A C atom (in C8H21N3Ta; bonded to 3 H and C; one of 5 alike) of the adsorbed product of the step N-Ta(NtBu)(NEt2)2* + NH3 → N-Ta(NtBu)(NH2)(NEt2)* + HNEt2 (earlier: Ta(NtBu)(NEt2)3 binds at N-H and loses NEt2 as HNEt2) on β-Si3N4(0001) with 6.0 NH2 and 6.0 NH per nm² (coverage 0.67 per nm²) was studied in HSE06 ΔSCF on r2SCAN+rVV10 geometries (remark: its lab check passed, but had no case like this; the product may have lower forms), where its C 1s binding energy (referenced to the vacuum level of the adsorbate-free surface, calibrated to one measured line) equals 289.04 eV.
Within HSE06, Si on Ga's site next to a vacancy of Ga in zinc-blende GaP [F-43m] (charge +1, spin 3/2, about Cs symmetry, nucleus: P with 3 Ga at 2.34 to 2.37 Å, 3.92 Å from the atom with the most spin, mean of 2 alike) (remark: the ground state is unsure; the isotropic part lacks core polarization) is found to have a ³¹P A-tensor principal component of least magnitude of 65.6 MHz, a ³¹P A-tensor principal component of second-largest magnitude of 65.9 MHz and a ³¹P principal hyperfine coupling constant (largest in magnitude) of 270 MHz.
Within HSE06, a Mo dopant on a Ga site in monoclinic Ga₂O₃ (on the Ga site with 6 O neighbours at a mean 2.00 Å, net spin 2 μB at charge +1 and 3 μB at charge 0) (remark: the host also self-traps holes; such energies were too low in their lab check) is found to have an Eem^vert (h⁺ capture, initial q = 0) of 2.16 eV and a vertical photoionisation energy for hole release from charge state +1 of 4.14 eV.
wz-GaN with a cation-site Gd concentration of 33.3% ((0001) film at +1% biaxial strain, one quasi-random Ga32Gd16N48 cell, lowest unconstrained path found for polarization reversal in 48 formula units) was studied in HSE06 on r2SCAN+rVV10 geometries (remark: not checked against measurements), where its activation barrier for ferroelectric switching equals 42.1 meV per formula unit.
H adatom on H-precovered (16.7 per nm²), Al-terminated RuAl(100) (1.07 nm² cell) was studied in r2SCAN+rVV10//rev-vdW-DF2 (remark: the same calculation in rev-vdW-DF2 missed its lab check on clean surfaces; the layer rearranges into a higher form than its reference, and a lower one may exist), where its reaction energy of formation from gaseous H₂ equals -0.46 eV and its shift in adsorption energy vs. the clean surface (positive if weaker) equals -0.36 eV.
Cr in an interstitial position in zinc-blende GeSi (ordered model, charge +1, 5 unpaired electrons, no free-carrier scattering, 1e20 defects/cm³) was studied in r2SCAN + T-matrix and Boltzmann transport (remark: this method missed its lab check on dopants that give free carriers; leaves out scattering by the defect's spin or reorientation; the real, disordered material conducts heat much less well), where its lattice thermal conductivity at 300 K with a boundary scattering length of 20 nm equals 8.24 W m⁻¹ K⁻¹, its lattice thermal conductivity at 300 K with a boundary scattering length of 100 nm equals 17.7 W m⁻¹ K⁻¹ and its lattice thermal conductivity at 300 K with a boundary scattering length of 1000 nm equals 33.8 W m⁻¹ K⁻¹.
one adsorbed Mo atom on a (0001)-oriented Ti substrate compressed by 3% along both in-plane directions was studied in r2SCAN+rVV10 (remark: not checked against measurements; probably depends on the cell's size; functionals disagree on its spin; the clean slab's structure differs between functionals), where its adatom migration barrier for hopping in the most favourable direction equals 0.040 eV.
An N atom (bonded to 4 Ga at 1.91 to 1.99 Å; 2.3 Å from the defect's centre; 1.6 Å into the GaN from the interface at the Ga face (0001) of GaN) at interstitial H (charge -1; 2.9 Å into the GaN from the interface at the Ga face (0001) of GaN) in a stack of Al₀.₂₅Ga₀.₇₅N coherently grown on (0001)-oriented GaN was studied in r2SCAN ΔSCF on HSE06 geometries (remark: atoms' shifts narrowly missed their lab check; one small model of the interface; the alloy is an ordered stand-in), where its N 1s core-level shift relative to the same atom in the defect-free structure equals -0.57 eV.
Within ωB97M-V/SMD//B3LYP-D4, aqueous-phase rupture of the Sn–N linkage in SnF₃-NHSn(OH)₃, a molecular model of surface-oxidised tin nitride, by H₂O₂ whose O–O bond stays unbroken (3 further explicit waters, etchant at 1 mol/L, a path on which the metal first binds the new group) (remark: this method missed its lab check; the metal has fewer neighbors than in many solids, so may react far more easily than its film; the metal may hold too few waters; ωB97M-V's barriers on metals are below measured ones; forms with a further bridge, which can be much lower, were left out) is found to have a gas-phase electronic component of the free-energy barrier at 25 °C of 92.5 kJ/mol, a ΔΔG‡_solv (continuum model, 25 °C) of -15.4 kJ/mol, a ΔZPE‡ at 25 °C of 3.0 kJ/mol, a thermal enthalpy contribution to the Gibbs free energy of activation at 25 °C of -1.1 kJ/mol and a -TΔS term in the Gibbs free energy barrier at 25 °C of 2.8 kJ/mol.
Within harmonic transition-state theory on RPBE//rev-vdW-DF2, the reaction Ru(cymene)(chd)* + O* → Ru(cyclo[CH2CHCHCHCHCH])(cymene)* + OH* on Ru(0001) precovered with 5.0 O per nm² (1.59 nm² cell, chd: 1,3-cyclohexadiene, cymene: p-cymene) (remark: may be too fast, as any rise to the separated fragments isn't counted) is found to have a log10(kf/s⁻¹) at 200 °C, per site at unit coverages of 3.0, a log10(kf/s⁻¹) at 300 °C, per site at unit coverages of 4.8 and a log10(kf/s⁻¹) at 400 °C, per site at unit coverages of 6.1.
Ti(CH₃CH(CH₃)O)4(ads) → Ti(CH₃CH(CH₃)O)3(ads) + CH₃CH(CH₃)O(ads) on C54-TiSi₂(111) (Si termination) precovered with 4.4 I atoms per nm² (1.82 nm² cell) was studied in optB88-vdW//rev-vdW-DF2 (remark: the same calculation in rev-vdW-DF2 missed its lab check on clean surfaces' barriers; the surface itself rearranges; the layer rearranges into a higher form than its reference, and a lower one may exist; only an estimate, as no saddle converged; it binds differently on the clean surface), where its coverage-induced shift of the transition-state energy from its clean-surface value, both relative to the gas phase equals 0.34 eV.
The reaction Si-O + H2 → Si-H + H-O of one molecule with one Si-O bond in Si₄O₅N₂ in the amorphous state (at one 1.65 Å bond picked as typical, with the attacked Si bonded to 2 O and 2 N, and the leaving O to 2 Si at an angle of 139° to the bond) was studied in rev-vdW-DF2 on r2SCAN+rVV10 geometries (remark: barely checked against measurements; a learned potential made the glass; probably about 0.2 eV too low, to judge by coupled cluster on molecules; the highest of 2 saddles), where its relative TS energy ΔETS (w.r.t. the gas-phase reactant and guest-free glass) equals 2.54 eV and its ETS − E(lowest state of the molecule beside the bond) equals 2.36 eV.
Al on Si's site next to Be on Si's site in 4H-SiC [P63mc] (4H polytype, charge 0, spin 1/2, on the hexagonal site of Si and the quasi-cubic site of Si, about Cs symmetry, nucleus: Al with 4 C at 1.95 to 2.08 Å, part of the defect, 4.46 Å from the atom with the most spin) was studied in HSE06 (remark: the ground state is unsure; may be spin-contaminated; the isotropic part lacks core polarization), where its principal ²⁷Al hyperfine coupling of smallest magnitude equals 7.24 MHz, its ²⁷Al principal hyperfine constant Aii (middle in magnitude) equals 30.9 MHz and its largest-magnitude principal component of A(²⁷Al) equals 31.7 MHz.
Within PBEsol on HSE06 geometries, Y on Al's site next to Zr on Al's site in wurtzite AlN [P63mc] (charge 0, spin 1/2, about Cs symmetry, nucleus: Al with 4 N at 1.86 to 1.90 Å, 3.21 Å from the atom with the most spin, mean of 2 alike) is found to have an integrated spin magnetization in the atom's Voronoi volume of 0.008 electrons.
Within binary-encounter-Bethe (BEB) theory on G0W0 levels//ωB97X-D3(BJ), gaseous LiF (name: lithium fluoride) (remark: not checked against measurements) is found to have a total EI cross section (100 eV) of 3.27 Å², a total EI cross section (200 eV) of 2.82 Å², a total EI cross section (500 eV) of 1.79 Å² and a total EI cross section (1000 eV) of 1.12 Å².
an extra Rh atom in borosilicate glass with four B to 15 Si (Fermi level at mid-gap) was studied in r2SCAN (remark: not checked against measurements; the glass is a bond-switching model), where its energetically favored charge state equals 1 e.
An Al–vacancy defect pair (Al_{Ti}–V_{O}) in tetragonal SrTiO₃ [I4/mcm] (charge +1, on the O site with 2 Ti at 1.96 Å and 4 Sr at 2.76 Å) was studied in r2SCAN, where its Bader atomic charge at a single O site (distance to defect centre: 4.7 Å) equals -1.29 e and its Bader atomic charge at a single O site (distance to defect centre: 5.0 Å) equals -1.25 e.
Within HSE06, S on O's site next to a vacancy of Si in α-quartz SiO2 [P3221] (in its lowest form at each charge) (remark: not checked against measurements) is found to have an E_f(strained) − E_f(unstrained) for q = +2 at EF = E_VBM, hydrostatic ΔV/V0 = -1.5% of -31 meV, an E_f(strained) − E_f(unstrained) for q = +2 at EF = E_VBM, hydrostatic ΔV/V0 = +1.5% of 48 meV, a ΔE_form (-2% biaxial strain, (001) plane, q = +2, EF at VBM) of -56 meV, a ΔE_form (+2% biaxial strain, (001) plane, q = +2, EF at VBM) of 164 meV, a ΔE_form (-1% strain, uniaxial stress ∥ [100], q = +2, EF at VBM, most stable orientation) of -59 meV and a ΔE_form (+1% strain, uniaxial stress ∥ [100], q = +2, EF at VBM, most stable orientation) of 20 meV.
A Ge–Hf defect pair (Ge_{Al}–Hf_{Al}) in alpha-Al₂O₃ (charge +1, spin 1/2, about C3 symmetry, nucleus: Al with 6 O at 1.83 to 1.98 Å, 3.4 Å from the atom with the most spin, mean of 3 alike) was studied in r2SCAN on HSE06 geometries (remark: this charge is never the stable one), where its quadrupole coupling constant CQ(²⁷Al) equals 2.75 MHz and its integrated spin magnetization in the atom's Voronoi volume equals 0.002 electrons.
A N–O defect pair (N_{O}–O_{N}) in sinoite (Si₂N₂O) (in its lowest form at each charge) was studied in DD-r2SCAN (remark: not checked against measurements), where its Ω_rel at q = 0 equals -0.6 Å^3, its slope of the defect formation energy versus biaxial strain in the (001) plane (tensile positive) for charge state 0 equals -41 meV/% and its ∂E_form/∂ε for [100] uniaxial loading with free lateral relaxation, tensile strain positive, charge 0 equals -66 meV/%.
In on Sn's site next to Y on Sn's site in α-SnO [P4/nmm] (charge 0, atom: Y with 4 O at 2.21 to 2.22 Å, part of the defect) was studied in r2SCAN, where its Y Bader charge q (ground state) equals 2.10 e.
Within r2SCAN on r2SCAN+rVV10 geometries, a surface W atom (bonded to 10 W, and to Si of the adsorbate; level with the adsorbate-free surface's top heavy atom; W-W 2.65 to 3.28 Å, W-adsorbate Si 2.42 Å) beside reacted SiI4 (split into Si (on W) and 4 × I (on W)) on W(110) (clean surface) (coverage 0.88 per nm²) (remark: other products may be lower) is found to have a ground-state QTAIM charge of W of -0.05 e and a Bader charge on core-ionised W, counting the hole's positive charge of -0.71 e.
Within rev-vdW-DF2, an ordered monolayer of the sulfonic acid C4H10O3S (R-SO3H → RSO3* + H*, R = butyl, H* on a surface anion) on bare RuO₂(110) surface (5.1 molecules per nm², 2 per cell) (remark: this kind of calculation missed its lab check; r2SCAN+rVV10's magnetism here may be an artefact; not every molecule is bonded to the surface; without spin, though the layer may be magnetic) is found to have an adlayer thickness from the outermost atom of the uncoated surface to that of the adsorbates, disregarding hydrogen of 7.3 Å.
Within r2SCAN-D4/SMD//B3LYP-D4, the aqueous cleavage of the Si-N bond of Si(SiH3)3-NHSiH3 (a cluster model of silicon-rich nitride) by acid hydrolysis with H3O⁺ (3 further explicit waters, etchant at 1 mol/L, associative path) (remark: this method missed its lab check; the change with temperature is unreliable; rough, as its top isn't a saddle; ωB97M-V's Si-N barriers are far below those from measured etch rates) is found to have a decadic logarithm of the Eyring–Polanyi rate per bond in s⁻¹ at 80 °C with etchant at 1 mol dm⁻³ of 3.9 and a decadic logarithm of the Eyring–Polanyi rate per bond in s⁻¹ at 160 °C with etchant at 1 mol dm⁻³ of 4.1.
Pb on Mg's site in MgO [Fm-3m] (net spin 1 μB at charge +1 and 0 μB at charge 0) was studied in r2SCAN (remark: such values missed their lab check), where its emission linewidth at 0 K for electron capture by the +1 charge state equals 0.74 eV and its emission FWHM at 0 K for hole capture in charge state 0 equals 0.68 eV.
A surface Ta atom (bonded to 10 Ta, and to Cl and Si of the adsorbate; 0.1 Å above the adsorbate-free surface's top heavy atom; one of 2 alike) beside reacted SiH2Cl2 (split into SiH (on Ta), H (on Ta) and 2 × Cl (on Ta)) on Ta(110) (clean surface) (coverage 0.81 per nm²) was studied in r2SCAN on r2SCAN+rVV10 geometries (remark: other products may be lower), where its ground-state QTAIM charge of Ta equals 0.38 e, its Bader charge on core-ionised Ta, counting the hole's positive charge equals -0.36 e and its peak-to-peak variation of the initial-state tantalum 4f7/2 shift among like atoms equals 0.05 eV.
Within r2SCAN, an O atom (bonded to 4 In; 2.74 Å from the defect) at interstitial H (charge -1; as a hydroxyl; nearest metals In at 2.6 Å, In at 2.7 Å, In at 2.7 Å, In at 2.7 Å and In at 2.9 Å) in In₂O₃ in the amorphous state (remark: such values missed their lab check; a learned potential made the glass; it may ionize in a larger cell; metals trap two of the electrons, and in HSE06 such forms are almost never as stable as charge +1) is found to have an electric quadrupole coupling constant C_Q of the O-17 nucleus of 2.52 MHz and an EFG asymmetry parameter η of 0.53.
A Zn atom (bonded to 4 O; 3.15 Å from the defect) at interstitial H (charge -1; as H on metal; nearest metals Zn at 1.6 Å, Zn at 1.7 Å, Zn at 2.9 Å, Zn at 3.1 Å and Ga at 3.2 Å) in amorphous gallium zinc oxide with an atomic Ga:Zn ratio of 1:2 was studied in HSE06 on r2SCAN geometries (remark: such values missed their lab check; a learned potential made the glass; usually not the lowest form at this charge; the sign means little, as η is near 1), where its ⁶⁷Zn quadrupole coupling constant (C_Q) equals -16.2 MHz.
Within r2SCAN, O in an interstitial position in ZrSi₂ [Cmcm] (remark: not checked against measurements) is found to have a formation energy above that of the most favorable O site, at the Si-rich extreme where the formation energy of a native defect falls to zero of 0.63 eV.
Within rev-vdW-DF2 on r2SCAN+rVV10 geometries, the reaction C=C + HBr → C(Br)-CH of one molecule with one C=C bond in hydrogenated amorphous carbon (a-C:H) with 36% H (modelled as C96H54) (at one 1.34 Å bond picked as typical, with the attacked C bonded to 1 H and 2 C, and the double bond's other C to 3 C at angles of 113° and 127° to the bond) (remark: not checked against measurements; the glass is a bond-switching model) is found to have a pre-reaction complex (PRC) formation energy from the free gas molecule and the empty glass host of -0.02 eV.
An O atom (in C4H10O3P; bonded to P, and to Ti of the surface; one of 2 alike) of reacted BuPO3H2 (split into C4H10O3P (on Ti) and H (on Ti)) on bare TiN(100) surface (coverage 0.56 per nm²) was studied in r2SCAN+rVV10 (remark: other products may be lower), where its r(O-P) equals 1.53 Å, its length of the O-Ti bond to the substrate equals 2.01 Å and its height above the topmost non-hydrogen atom of the adsorbate-free surface equals 2.0 Å.
Within PBEsol + non-self-consistent spin-orbit coupling on rescaled r2SCAN geometries, a freestanding nanowire (growth direction [0001], diameter 0.47 nm) of TaSi₂ [P6₂22] (8 atoms per repeat, as Ta3Si5) is found to have a Fermi-level DOS per atom of 0.858 states/(eV atom).